The etch step (*Ge)(*Si)(*SiF)SiF + HF(g) → (*Si)(*SiF)SiF2 + *GeH (HF breaking the Si-Ge back bond; Ge in place of one of the site's Si neighbours) on Si(100)-(2×1), with one F on each dimer atom (1.18 nm² cell) was studied in RPBE//r2SCAN+rVV10 (remark: r2SCAN+rVV10 missed its lab check on barriers), where its activation barrier (from the adsorbed state) equals 1.46 eV, its transition-state energy (relative to the separated reactants) equals 1.46 eV and its reverse barrier equals 1.56 eV.

The reaction O-H* + Zr(NMe2)4 → O-Zr(NMe2)3* + HNMe2 (first ligand exchange) on hydroxylated wurtzite ZnO(0001), with 5.6 bridging OH per nm² (1.08 nm² cell) was studied in HSE06-D3(BJ)//r2SCAN+rVV10 (remark: r2SCAN+rVV10 missed its lab check on barriers; other bonds change too; the polar slab has an unscreened field), where its activation barrier (from the start of the path) equals 0.18 eV, its transition-state energy (relative to the separated reactants) equals -2.79 eV, its reverse barrier (from the adsorbed products) equals 0.71 eV and its overall barrier (largest rise from any state to a later one, desorption included) equals 0.32 eV.

The reaction C2H3O2* + H* → AcOH at a full inhibitor layer of acetic acid (bound by AcOH + OH* → C2H3O2* + H2O; 0.7 per nm²) on methylated amorphous SiO2 (a model of SiOCH), with 2.8 Si-CH3 and 1.4 OH per nm² (1.45 nm² cell) was studied in r2SCAN+rVV10 (remark: this method missed its lab check on layers' densities and losses; a lower path may exist; one patch of a glass that a learned potential made; the products lie above the transition state; the saddle may be that of another motion; the slab may have a lower form), where its activation barrier equals 0.88 eV.

The reaction BuSH → SBu* + H* (by S-H scission, opening one of the surface's Si-Ge bonds; BuSH = butanethiol) on Si0.5Ge0.5(100), with OH on each dimer's Si and H on its Ge, on alternate sides of the row (1.22 nm² cell) was studied in rev-vdW-DF2//r2SCAN+rVV10 (remark: r2SCAN+rVV10 missed its lab check on barriers; one random arrangement of the alloy), where its activation barrier (from the adsorbed state) equals 1.14 eV and its transition-state energy (relative to the separated reactants) equals 0.50 eV.

The etch step (*N)3Si(NH2) + HF(g) → (*N)2SiF(NH2) + *NH (HF breaking the Si-N back bond, with a neighbouring group of the surface as the proton's relay) on NH2/NH-terminated β-Si3N4(10-10) (4.5 NH2/nm², 4.5 NH/nm²) (1.32 nm² cell) was studied in HSE06-D3(BJ)//r2SCAN+rVV10 (remark: r2SCAN+rVV10 missed its lab check on barriers), where its activation barrier (from the adsorbed state) equals 2.09 eV, its transition-state energy (relative to the separated reactants) equals 1.24 eV and its reverse barrier equals 1.52 eV.

The reaction O-H* + Ta(NtBu)(NEt2)3 → O-Ta(NtBu)(NEt2)2* + HNEt2 (first ligand exchange) on monoclinic HfO2(-111) with hydroxyl coverages of 2.3 OH/nm² (terminal) and 2.3 OH/nm² (bridging) (1.31 nm² cell) was studied in ωB97M-V//r2SCAN+rVV10 (remark: r2SCAN+rVV10 missed its lab check on barriers), where its activation barrier (from the adsorbed state) equals 0.34 eV, its transition-state energy (relative to the separated reactants) equals -1.65 eV, its reverse barrier (from the adsorbed products) equals 0.28 eV and its overall barrier (largest rise from any state to a later one, desorption included) equals 1.34 eV.